First-principles data

r²SCAN gives ClGdMoO4 (space group C2/m) an electrons per atom (filled shells, Gd 5d) of 1.1, a band centre from the valence band top (filled shells, Gd 5d) of -3.03 eV, an electrons per atom (filled shells, Gd 4f) of 7.1, a band centre from the valence band top (filled shells, Gd 4f) of -2.95 eV, an electrons per atom (filled shells, Mo 4d) of 3.4 and a band centre from the valence band top (filled shells, Mo 4d) of -4.51 eV.
r2SCAN+rVV10 gives hexagonal GeSb4Te7 (space group P-3m1) a mean Bader basin volume (Ge) of 20.2 Å³, a mean Bader basin volume (Sb) of 25.7 Å³ and a mean Bader basin volume (Te) of 36.7 Å³.